Compound, Space group, System, Theory, Electron effective mass [m₀]
AsSe, P21/c, carriers: electrons, "HSE06 with spin-orbit coupling where it matters, over all directions", 0.37
Zr₂OS₃, "P2₁/m, No. 11", -, "HSE06 with spin-orbit coupling where it matters, over all directions", 0.92